Within VASP (PBE+U), the beryllium impurity in a 400-nanometer Ga20In16N36 film doped to a level of 4 × 10¹⁷ per cubic centimeter is found to have a defect level (VBM = 0) of 0.8178 eV, a log10(τ_SRH) of -9.67 s, an open-circuit voltage (VOC) of 1.25 V and a PCE of 4.90 %.
Within VASP (PBE+U), an impurity atom of arsenic in the GaN lattice is found to have a defect level (VBM = 0) of 0.2697 eV, a log₁₀ Cp of -6.29 cm³/s, a peak temperature in the DLTS spectrum of 128 K and a photoluminescence energy of 2.80 eV.